| Compound | Symmetry | System | Method | Result |
|---|---|---|---|---|
| orthorhombic PtSi | Pnma | +3% biaxial strain in the (100) plane | HISS | average DOS within approximately ±0.2 eV of the Fermi level 0.177 states/eV per atom; strain energy 28.77 meV atom⁻¹; mean in-plane stress σ_∥ (positive = tensile) 10.04 GPa |
| Mg2Cd2SeTe3 | Amm2 | - | DFT (r2SCAN) | V/N 32.7 Å³/atom |